DFT results

Within DFT (PBEsol), an ordered alloy with Be substituting for 1 of 8 In atoms in indium phosphide (F-43m) (F-43m In7BeP8 cell, zero net charge, (111)[11-2] shear deformation with all other strains free to relax) (remark: not checked against measurements; earlier instabilities weren't tested) is found to have an ideal shear strength τ_max (first peak of true stress vs. strain) of 4.17 GPa, an engineering shear strain at peak shear stress of 35 % and a change in ideal shear strength relative to the pure host of 4.8 %.

titanium trialuminide (I4/mmm) (D0₂₂-type, [010] shear on (001), only the resolved shear stress nonzero) was studied in r2SCAN meta-GGA (remark: this method missed its lab check), where its ideal shear strength τ_max (first peak of true stress vs. strain) equals 17.0 GPa and its theoretical shear strength normalised by the shear modulus equals 0.161.

Within r2SCAN meta-GGA, cobalt (P6_3/mmc) (relaxed (0001)[1-100] shear, constant hydrostatic P = 4 GPa, stress and strain measured from the pressurized state) (remark: not checked against measurements; this functional wrongly puts hcp cobalt above fcc, which may make its peak early) is found to have an ideal shear strength τ_max (first peak of true stress vs. strain) of 4.12 GPa and an engineering shear strain at peak shear stress of 8.3 %.

Within rev-vdW-DF2, molybdenum disulfide (P6_3/mmc) (2H, relaxed (pure) shear in the (10-10)[-12-10] system) (remark: the same calculation in r2SCAN+rVV10 missed its lab check; in r2SCAN+rVV10 an instability sets in before the peak) is found to have an ideal shear strength τ_max (first peak of true stress vs. strain) of 10.4 GPa.